Calculated properties

BaSrLa2N2O2 (#160), R3m order with 40% unlike pairs by DFT-PBEsol -> average volume per atom 19 Å³/atom
PdNi2In (#119) by DFT-r2SCAN -> average volume per atom 14 Å³/atom